Crystal; System; Theory; Remark; Result
(100)-oriented germanium (2×1 surface, 1 OH + 1 H on each dimer, all OH on one side of the dimer row); etch step (*Ge)2(*GeH)Ge(OH) + H2O(g) → (*Ge)2Ge(OH)2 + *GeH2 (H2O breaking the Ge-Ge dimer bond), at the Ge that starts bonded to O at 1.80, Ge at 2.44, Ge at 2.45 and Ge at 2.51 Å, whose 2.51 Å bond breaks, 1.28 nm² cell; rev-vdW-DF2//r2SCAN+rVV10; not checked against measurements; "E_ads = E(surface + reactant) − E(surface) − E(reactant) -0.67 eV; E(product) − E(separated reactants) -0.14 eV"
hydroxylated monoclinic-phase ZrO2(-111) slab with 2.3 on-top OH, 2.3 bridging OH and 2.3 H2O per nm²; reaction O-H* + Zr(NMe2)4 → O-Zr(NMe2)3* + HNMe2 (first ligand exchange), 1.33 nm² cell; r2SCAN+rVV10; other bonds change too; "R(H-N) in the transition-state geometry, new bond 1.41 Å; R(Zr-O) in the transition-state geometry, new bond 2.24 Å; TS bond length of the O–H bond that is cleaved 1.11 Å; TS bond length of the Zr–N bond that is cleaved 2.17 Å; lower bound on ν‡ (imaginary mode, absolute value) 76 cm⁻¹"